{"compound": "B20 PtAl", "space_group": "P213", "method": "DFT-LDA", "cell volume per atom [Å³ per atom]": 14.2}